Simulation summary

r2SCAN run on TaFeB3 (Cmcm) finished: flat-surface solar absorptance = 42 %, luminous transmittance in daylight (10 nm film) = 20.3 %, plasmonic quality factor −ε1/ε2 at 555 nm = 0.00, reflectance R at λ = 555 nm = 53 %